At the r²SCAN+rVV10 level, the etch step (*Ge)SiH(OH)2 + H2O(g) → *GeH + SiH(OH)3(g) (H2O breaking the last Si-Ge back bond) on Ge(111), with one H on each top Ge atom (1.25 nm² cell) shows a zero-point correction to the activation barrier (from the adsorbed state) of 0.00 eV, a zero-point correction to the transition-state energy (relative to the separated reactants) of 0.10 eV, a zero-point correction to the adsorption energy before reaction of 0.1 eV and a zero-point correction to the reaction energy (from the separated reactants to the separated products) of -0.01 eV. According to r²SCAN with semicore states, an O atom (bonded to 4 Zn at 1.93 to 2.01 Å) in non-crystalline In–Ga–Zn oxide with [In]:[Ga]:[Zn] = 1:1:4 (defect-free, melt-quenched sample 5) (remark: such values missed their lab check; a learned potential made the glass) has a quadrupole coupling C_Q of ¹⁷O of 2.82 MHz. According to HISS, a zinc vacancy in zinc telluride (spin-polarized, total moment 0 μB at charge state 0 and 1 μB at charge state -1) (remark: the spin is unsure) has a mass-weighted displacement ΔQ between the charge states (0/-1) of 14.82 amu^½ Å and a largest displacement of an atom between the charge states (0/-1) of 0.81 Å. According to HSE06 hybrid DFT, a Ga-site vacancy with H added, near the interface of pseudomorphic Al0.25Ga0.75N on GaN(0001) (4.2 Å into the Al0.25Ga0.75N from interface 1, the Ga face, (0001), of GaN against Al0.25Ga0.75N) (remark: one site in one model; the defect moves or rebonds away from this site; a broken-symmetry spin state; this method missed its lab check) has a transition level above valence band of GaN (+4/+1) of 0.54 eV. At the RPBE//r²SCAN+rVV10 level, the etch step *Zn + *SH + HF(g) + H2O(g) → *Zn-F + H2O(g) + H2S(g) (HF turning SH into H2S, with H2O as the proton's relay) on zinc-blende ZnS(110) with H2S at 1:1 to the top-layer Zn, one third of it dissociated into SH and H (1.22 nm² surface cell) (remark: not checked against measurements; the product is barely a minimum; the reference surface relaxed to a lower form) shows a reaction energy (from the separated reactants to the adsorbed products, before desorption) of 0.72 eV. According to TASK on r²SCAN+rVV10 geometries, a shorted capacitor of wurtzite Al0.67Sc0.33N (0001) between Pt(111) electrodes (8 cation planes thick, ordered alloy with zigzag chains of the rarer cation, fcc Pt strained to fit the film, abrupt single-domain model, with Al in place of the metal of the electrode's first plane at its top interface) (remark: not checked against measurements; an electrode reconstructed; such voltages were far off in lab checks, mostly with the wrong sign) has a built-in voltage (top electron barrier minus bottom, at zero displacement field) of -0.27 V. According to HSE06 hybrid DFT, Ni on Ge's site in rutile GeO2 (P42/mnm) (charge -2, spin 1, about D2h symmetry, nucleus: Ge with 6 O at 1.81 to 1.96 Å, 3.39 Å from the atom with the most spin, mean of 4 alike) (remark: the isotropic part lacks core polarization) has a principal ⁷³Ge hyperfine value (smallest in size) of -0.90 MHz, a principal ⁷³Ge hyperfine value (middle in size) of -1.01 MHz and a principal ⁷³Ge hyperfine value (largest in size) of -1.22 MHz. At the DFT-LDA level, ZrO2:(La,Nb) in the polar Pca2₁ phase, on 6.25% and 6.25% of cation sites respectively ((001)-oriented film at -2% epitaxial strain, biaxial, one Zr28La2Nb2O64 special quasirandom structure, uniform switching in which polar layers become spacers and vice versa) (remark: not checked against measurements) shows a switching barrier of 22.7 meV per formula unit, an energy of the reversed state relative to the start, with the dopants left in place of -2.5 meV per formula unit and a spontaneous polarization (half the charge switched along c) of 58.7 μC/cm². According to RPBE, an O vacancy near the interface of Si4O5N2 on Si(001) (1.3 Å into the Si from interface 2, total charge 0, reaction: Si-Si + H2 → Si-H + H-Si) (remark: one path at one site in one model; not checked against measurements) has an energy of the initial state relative to the neutral site alone and H2 in the gas of 0.86 eV, an energy of the transition state relative to the neutral site alone and H2 in the gas of 1.84 eV and an energy of the final state relative to the neutral site alone and H2 in the gas of 0.56 eV. At the RPBE//rev-vdW-DF2 level, the reaction Ru(chd)* → Ru(cyclo[CH2CHCHCHCHCH])* + H* on Al/Ru-terminated RuAl(110) (chd: 1,3-cyclohexadiene) (remark: the barrier may be too low, as DFT didn't follow the whole path) shows an activation barrier from the adsorbed reactant of 0.42 eV. At the DFT-LDA level, HfO2:(Sc,P) in the polar Pca2₁ phase, on 6.25% and 6.25% of cation sites respectively (σ = 0, Hf28Sc2P2O64 SQS (one configuration), monodomain, direction 1 = longest axis, direction 3 = +P defined from the fluorite structure) (remark: not checked against measurements) shows a piezoelectric constant e33 of -1.43 C/m², a piezoelectric constant e31 of -1.05 C/m², a piezoelectric constant e32 of -1.62 C/m², a piezoelectric constant e15 of -0.18 C/m² and a piezoelectric constant e24 of 1.21 C/m². According to LAK on r²SCAN geometries, a Zn atom (bonded to 4 O; 3.82 Å from the defect) at interstitial H (charge +1; as a hydroxyl; nearest metals Zn at 2.4 Å, In at 2.5 Å, Zn at 2.5 Å, In at 2.6 Å and Zn at 3.0 Å) in amorphous In-Zn oxide (In:Zn = 1:3) (remark: such values missed their lab check; a learned potential made the glass) has a quadrupole coupling C_Q of ⁶⁷Zn of -16.0 MHz. At the r²SCAN+rVV10//rev-vdW-DF2 level, solid Hf(C8H14NO2)2(NEt2)2 (C8H14NO2 has SMILES COCCN=C(C)C=C(C)[O-]) (molecular crystal, space group P21/c, Z = 4 in the primitive cell, hypothetical structure based on the Zr analogue) (remark: the same calculation in rev-vdW-DF2 missed its lab check on differences between like compounds) shows a static sublimation energy (no vibrations) of 166.1 kJ/mol and a sublimation enthalpy at 298 K (estimated as the static energy minus 2RT) of 161.2 kJ/mol. According to DD-PBE0 on HSE06 geometries, a complex of oxygen-site nitrogen and yttrium-site silicon in cubic yttria (Ia-3, #206) (charge -1, spin 1/2, on the Y site with 6 O at a mean 2.28 Å, about C1 symmetry, nucleus: Y with 6 O at 2.22 to 2.78 Å, 3.89 Å from the atom with the most spin) (remark: hardly checked against measurements for such a metal; this charge is never the stable one; the orbital term is left out, and may be large; the isotropic part lacks core polarization) has an isotropic ⁸⁹Y hyperfine coupling a of -68.0 MHz and an axial ⁸⁹Y hyperfine coupling b (A∥ = a + 2b) of -5.33 MHz. At the r²SCAN with HSE06 band edges level, magnesium-site vanadium in cubic Zn3MgSe4 (P-43m, #215) (ordered alloy, at the chemical-potential limit that minimizes the defect formation energy, μ_V = -0.44 eV and μ_Mg = -1.24 eV referenced to the elements) (remark: not checked against measurements) shows a formation energy with Fermi level at valence band top (charge +2) of -0.51 eV, a formation energy with Fermi level at valence band top (charge +1) of -0.58 eV, a formation energy with Fermi level at valence band top (charge 0) of 1.10 eV, a formation energy with Fermi level at valence band top (charge -1) of 4.38 eV and a formation energy with Fermi level in mid gap of 0.74 eV. At the DD-r²SCAN level, a complex of aluminum-site gallium and an oxygen vacancy in α-aluminum oxide (spin magnetic moments of 0 and 1 μB in charge states +2 and +1, respectively, metastable in charge state +1) (remark: one charge is never the lowest (negative U); such values missed their lab check) shows a relaxation energy (charge +2, from the geometry of charge +1) of 1.59 eV, a Huang Rhys factor (charge +2, from the geometry of charge +1) of 27, an effective phonon energy (charge +2, along the +2/+1 configuration coordinate) of 52 meV, a relaxation energy (charge +1, from the geometry of charge +2) of 1.59 eV, a Huang Rhys factor (charge +1, from the geometry of charge +2) of 27 and an effective phonon energy (charge +1, along the +2/+1 configuration coordinate) of 52 meV.